First-principles data

LAK ΔSCF on r2SCAN geometries predicts that a Zn atom (with a share of the trapped electrons; neighbours O at 1.92, 2.00 and 2.16 Å; nearest metal In at 2.63 Å; 1.57 Å from the defect) at an O vacancy with one H 4.1 Å away (charge -1; as H on metal; the missing O was bonded to 2 In and 2 Zn; the metals nearest to the vacant site are Zn at 1.6 Å, In at 1.8 Å, In at 2.5 Å, In at 3.1 Å and Zn at 3.3 Å) in amorphous oxide of In and Zn in the atomic ratio 1:1 (remark: not checked against measurements; a learned potential made the glass; metals trap two of the electrons, and in HSE06 such forms are almost never as stable as charge +1; without the cell's charged background, about 0.2 eV higher per unit of positive charge) has a ΔBE(Zn 2p) relative to the Zn mean in the defect-free film of 0.14 eV.
HSE06 ΔSCF predicts that a Zn atom (bonded to 1 H at 1.79 Å and 3 O at 1.90 to 1.98 Å; bonded to the added H; 1.4 Å into the amorphous In3GaZn2O8 from the interface) at an O vacancy with added 2 H (charge +2; 0.4 Å into the amorphous In3GaZn2O8 from the interface) in a stack of amorphous HfO2 on amorphous In3GaZn2O8 (remark: atoms' shifts narrowly missed their lab check; one small model of the interface) has a ΔEB(Zn 2p) referenced to the average line position inside the a-In₃GaZn₂O₈ layer without the defect of 0.84 eV.